compound; symmetry; case; functional; strain energy [meV atom⁻¹]; average in-plane stress (tensile positive) [GPa]
Hf₄CN₃; Cmmm; under biaxial strain of +1% in the (001) plane; PET-MAD-S 1.6 (machine-learned potential); 3.327; 4.432